Formula  Space group  Theory  Magnetic moment [μB per atom]
CsCeGeTe3  Cmcm  r²SCAN+rVV10  0.00
Cs2LaPaS4  P2/m  r²SCAN+rVV10  0.00